First-principles data

Q: What does LDA give for Hf4N [Pm-3m] (remark: without LO-TO splitting)?
A: The highest-frequency Γ mode without LO–TO splitting is 529 cm^-1.

Q: What does HSE06+D3 give for Ga2Br4ICl [Cm] (remark: without LO-TO splitting)?
A: The highest-frequency Γ mode without LO–TO splitting is 262 cm^-1.

Q: What does PBEsol give for CdS3Te2Zn4 [R3m] (at 1 gigapascals) (remark: without LO-TO splitting)?
A: The highest-frequency Γ mode without LO–TO splitting is 336 cm^-1.

Q: What does rigid-ion Morse (force field) give for Ni2O4Sn [Fd-3m] (remark: not the ground state; without LO-TO splitting)?
A: The highest-frequency Γ mode without LO–TO splitting is 845 cm^-1.

Q: What does PET-OMAD-S (machine-learned potential) give for CHfRu [P-62m] (remark: without LO-TO splitting)?
A: The highest-frequency Γ mode without LO–TO splitting is 456 cm^-1.

Task: estimate the PET-MAD-S 1.6 (machine-learned potential) result for Ba2MgSe3 [Immm] (remark: without LO-TO splitting).
Answer: highest-frequency Γ mode without LO–TO splitting 211 cm^-1

Task: estimate the MACE-MPA-0 (machine-learned potential) result for In2NiPdZn2Zr2 [P-4m2] (remark: without LO-TO splitting).
Answer: highest-frequency Γ mode without LO–TO splitting 213 cm^-1

Task: estimate the PET-MAD-S 1.6+D3(BJ) (machine-learned potential) result for Cl6Cs2HgSr [Fm-3m] (remark: without LO-TO splitting).
Answer: highest-frequency Γ mode without LO–TO splitting 287 cm^-1